DFT results

| Crystal | Theory | Remark | 200 °C forward rate constant per site at unit coverages, log10(k/s⁻¹) | 300 °C forward rate constant per site at unit coverages, log10(k/s⁻¹) | 400 °C forward rate constant per site at unit coverages, log10(k/s⁻¹) |
|---|---|---|---|---|---|
| NbI* + H* → Nb* + HI* step on the Si-terminated (10-12) facet of NbSi2 | harmonic transition-state theory on rev-vdW-DF2 | this method missed its lab check on barriers | -13.1 | -8.5 | -5.2 |